Within r²SCAN+rVV10, the band of the bend of OH bonded to Hf (2 modes per cell) at the reacting site before the step Hf-O-H* + SiH3(NiPr2) → Hf-O-SiH3* + HNiPr2 (earlier: HfCl4 binds at O-H and loses Cl as HCl, then H2O replaces the grafted group's Cl with OH, releasing HCl (three times)) on (101)-oriented alpha-cristobalite SiO$_{2}$ with 4.9 Q3 Si-OH surface sites per nm² (A$_{cell}$ = 1.6 nm²) (remark: less sure, as it couples to atoms that were held) is found to have a share of the named motion in the band of 61 %.
The band of the umbrella of CH3 bonded to N (4 modes per cell) at the reacting site after the step Hf(NEtMe)4 → Hf(NEtMe)3* + NEtMe* on bare p(2x2) Si(100) slab with buckled Si–Si dimers (A$_{cell}$ = 1.2 nm²) was studied in r²SCAN+rVV10 (remark: the product may have lower forms), where its share of the named motion in the band equals 75 %.